Calculated properties

Q: What does r2SCAN+rVV10 on rev-vdW-DF2 geometries give for an ordered monolayer of the phosphonic acid C12H11O3P (R-PO(OH)2 → RPO3H* + ½ H2, R = biphenyl-4-yl) on bare (111)-oriented iridium surface (4.49 molecules per nm², 2 per cell) (remark: this kind of calculation missed its lab check; such changes were mostly too negative)?
A: The work function change upon coating is -2.79 eV.

Task: estimate the r2SCAN molecular dynamics result for a recoil event initiated on the oxygen sublattice of SiO₂ (silicon(IV) oxide) (α-quartz structure, bonded to 2 Si, 180-atom cell at 0 K, kicked about 3° off [10-10], 28° from pointing at a bonded neighbour, on a line that passes 0.8 Å from the Si atom 1.4 Å ahead, one trajectory after a recoil of 39.1 eV).
Answer: number of O lattice sites left unoccupied 1, number of Si lattice sites left unoccupied 0.00, final count of defect atoms (interstitials + shifted atoms + antisites) 4, number of same-species replacements 0.00 and final displacement of the primary knock-on atom 3.8 Å

Task: estimate the DFT-HSE06 result for extra C atom at an interstitial site near the SiO₂/Si₃N₄ interface (1.3 Å into the amorphous SiO2 from interface 2, bonded to 1 N + 1 O + 1 Si at charge +2, bonded to 1 O + 2 Si at charge -2) (remark: one site in one model).
Answer: total spin magnetization in charge state -1 1 Bohr magnetons, length of the shortest bond formed by the C atom, with O, charge state -1 1.355 Å, IAO-based partial atomic charge on C at total charge -1 -0.46 e and peak single-atom spin from Hirshfeld population analysis, on C, in the -1 charge state 0.56 Bohr magnetons

Q: What does r2SCAN+rVV10//rev-vdW-DF2 give for Al(CH₃)₂ on Al/Ni-terminated NiAl(110) + 1.2 iPr-amd/nm² precoverage (1.64 nm² cell, iPr-amd: N,N'-diisopropylacetamidinate) (remark: the same calculation in rev-vdW-DF2 missed its lab check on clean surfaces)?
A: The formation energy, ΔE_form, using solid Al, CH₄ gas and H₂ gas as references is 0.27 eV.

Task: estimate the optB88-vdW//rev-vdW-DF2 result for Ru(EtCp)2 adsorbed on Al-terminated RuAl(100) precovered with 1.9 CH3CH(CH2)CH3 per nm² (1.61 nm² cell) (remark: the same calculation in rev-vdW-DF2 missed its lab check on clean surfaces).
Answer: Ead (negative = bound) -1.40 eV and change in adsorbate binding energy from the clean surface (positive = weakened, negative = strengthened) -0.52 eV

Q: What does DFT-r2SCAN give for complex of one oxygen vacancy and 2 fluorine atoms near the a-ZrO₂/a-Al₂O₃ interface (0.1 Å into the amorphous Al2O3 from interface 1) (remark: one site in one model; the defect moves or rebonds away from this site; a lower structure may be missing; its depth differs with its charge; not checked against measurements)?
A: The E_reaction (passivation, F₂ reservoir) at EF = E_midgap of amorphous ZrO₂, negative for exothermic is -6.74 eV and the passivation reaction energy ΔE (reactants 2 HF, product H₂, negative if exothermic), EF at amorphous ZrO₂ midgap is -1.11 eV.

Task: estimate the HSE06 on r2SCAN geometries result for an O atom (bonded to 3 Ga; 3.81 Å from the defect) at an O vacancy (charge +2; the missing O was bonded to 1 In and 2 Ga; nearest metals In at 2.2 Å, Ga at 2.4 Å, Ga at 2.8 Å, In at 2.9 Å and In at 3.4 Å) in amorphous indium gallium oxide with an atomic In:Ga ratio of 1:1 (remark: such values missed their lab check; a learned potential made the glass; includes a lasting rearrangement of the glass).
Answer: electric quadrupole coupling constant C_Q of the O-17 nucleus 5.14 MHz

Q: What does r2SCAN+rVV10 give for the reaction Se-Se + HBr → Se-Br + H-Se of one molecule with one Se-Se bond in amorphous GeSe2 (at one 2.34 Å bond picked as typical, with the attacked Se bonded to 1 Se and 1 Ge, and the leaving Se to 1 Se and 1 Ge at an angle of 102° to the bond, at the transition state) (remark: a learned potential made the glass; the highest of 2 saddles; the attacked bond doesn't fully break)?
A: The imaginary-mode wavenumber with the rest of the host held rigid is 646 1/cm, the Se–Se distance between the attacked center and the leaving atom is 2.36 Å, the Se(attacked)–Br(molecule) distance is 3.74 Å, the internuclear distance r from the transferred H to the Br of the attacking molecule is 2.31 Å and the internuclear distance r from the migrating H to the leaving-group Se is 1.51 Å.